compound & space group & functional & remark & net moment [μB/atom] \\
\hline
DyLuO$_{2}$S & P3m1, No. 156 & r²SCAN & 4f moments left out & 0.0 \\
GeAsSe & Pnna, No. 52 & HSE06+D3 & - & 0.0 \\